Computed values

1. CrSeS (P3m1), on the lattice of VSeS: SCAN+rVV10 density of states within about 0.2 eV of the Fermi energy 0.452 states/eV per atom, average vF 3.990 10⁵ m/s, spin polarisation in the vicinity of the Fermi level 65.59 %, largest local spin magnetic moment μ_spin 2.705 μB
2. Ti2RuCoSb2 (R3m), on the lattice of Ti2FeCoSb2: DFT-LDA density of states within about 0.2 eV of the Fermi energy 0.961 states/eV per atom
3. NbCoCu4 (F-43m): DFT-LDA (remark: doubtful: the average over energy may be far from the value at the Fermi level itself, and can even change the other way) density of states within about 0.2 eV of the Fermi energy 0.404 states/eV per atom
4. TaTi₂S₆ (C2/m, no. 12): r2SCAN meta-GGA density of states within about 0.2 eV of the Fermi energy 0.389 states/eV per atom
5. RuNbN (P4/nmm, no. 129): HSE06 hybrid DFT density of states within about 0.2 eV of the Fermi energy 0.286 states/eV per atom, Voigt–Reuss–Hill shear modulus 181.3 GPa, Hill-averaged Young's modulus 456.6 GPa, elastic constant C11 582.5 GPa, elastic constant C12 276.2 GPa, elastic constant C13 160.3 GPa
6. B2 GaCo: r2SCAN meta-GGA (remark: doubtful: the average over energy may be far from the value at the Fermi level itself, and can even change the other way) density of states within about 0.2 eV of the Fermi energy 0.621 states/eV per atom
7. PtU (Cmcm, no. 63), under biaxial strain of +1.2% in the (001) plane: TM density of states within about 0.2 eV of the Fermi energy 1.983 states/eV per atom, average vF 1.549 10⁵ m/s, spin polarisation in the vicinity of the Fermi level 47.04 %
8. Pt₂NbSe₄STe (Cm, no. 8): HSE06 hybrid DFT density of states within about 0.2 eV of the Fermi energy 0.150 states/eV per atom
9. Cd3HgS4 (R-3m): DFT (PBEsol) density of states within about 0.2 eV of the Fermi energy 0.285 states/eV per atom
10. PtCaAs₂ (Cmcm, no. 63), constrained to the BaPtAs₂ lattice: r2SCAN meta-GGA density of states within about 0.2 eV of the Fermi energy 0.370 states/eV per atom
11. epsilon-FeSi-type nickel monosilicide, sheared by +4.5% between the [001] and [110] axes: OFR2 density of states within about 0.2 eV of the Fermi energy 0.331 states/eV per atom
12. Cu₃Ag₂Co₂ (I4mm, no. 107): HSE06 hybrid DFT density of states within about 0.2 eV of the Fermi energy 0.310 states/eV per atom, spin polarisation in the vicinity of the Fermi level -27.64 %, largest local spin magnetic moment μ_spin 2.363 μB
13. Nb₄Sc (C2/m, no. 12): r2SCAN+rVV10 density of states within about 0.2 eV of the Fermi energy 1.249 states/eV per atom
14. IrTaTi₂ (P4/mmm, no. 123): DFT (PBEsol) density of states within about 0.2 eV of the Fermi energy 0.899 states/eV per atom, average vF 3.665 10⁵ m/s, E − E(Ama2) 74.48 meV/atom
15. Au₂Ag₅ (I4/mmm, no. 139), under biaxial strain of +2% in the (100) plane: HSE06 hybrid DFT (remark: doubtful: the k-mesh, or the interpolation on it, may be too coarse) density of states within about 0.2 eV of the Fermi energy 0.202 states/eV per atom
16. LuMg₆Ca (P6̄m2, no. 187): PBEsol+SOC density of states within about 0.2 eV of the Fermi energy 0.770 states/eV per atom
17. Rh₄MnTi₅ (P4/mmm, no. 123): DFT (PBEsol) density of states within about 0.2 eV of the Fermi energy 0.763 states/eV per atom, Voigt–Reuss–Hill shear modulus 65.20 GPa, Hill-averaged Young's modulus 177.0 GPa, elastic constant C11 321.9 GPa, elastic constant C12 127.3 GPa, elastic constant C13 167.4 GPa
18. Pd₂PtFe₂Mn (C2/m, no. 12), constrained to the MnFe₂PtNi₂ lattice: PBEsol+SOC density of states within about 0.2 eV of the Fermi energy 0.967 states/eV per atom, largest local spin magnetic moment μ_spin 3.022 μB, maximum absolute site-resolved orbital moment m_orb 0.057 μB
19. PtRu₅Nb₄ (C2/m, no. 12): r2SCAN+rVV10 density of states within about 0.2 eV of the Fermi energy 0.582 states/eV per atom
20. TiHf₄BN₄ (I4/m, no. 87): r2SCAN meta-GGA density of states within about 0.2 eV of the Fermi energy 0.269 states/eV per atom
21. InZn₇N₂ (P4/mmm, no. 123): DFT (PBEsol) (remark: doubtful) density of states within about 0.2 eV of the Fermi energy 0.307 states/eV per atom
22. MgZnSiAl₂ (I4mm, no. 107): DFT-LDA density of states within about 0.2 eV of the Fermi energy 0.309 states/eV per atom
23. Sn₃CuBa (I4mm, no. 107), constrained to the BaPdSn₃ lattice: r2SCAN meta-GGA density of states within about 0.2 eV of the Fermi energy 0.237 states/eV per atom
24. Y2CoPdC (P4/mmm), +1% biaxial strain in the (001) plane: DFT-LDA density of states within about 0.2 eV of the Fermi energy 0.480 states/eV per atom